Simulation summary

compound; space group; theory; result
CuAgAuZn3; P21/m; r²SCAN; "electrons per atom (filled shells, Zn 3d) 10; band centre from the Fermi level (filled shells, Zn 3d) -7.79 eV"
Y2NiB10; Pbam; r²SCAN; "absorption of a small sphere in water (400 to 700 nm) 16 μm²/μm³; absorption of a small sphere in water (700 to 1350 nm) 8.9 μm²/μm³"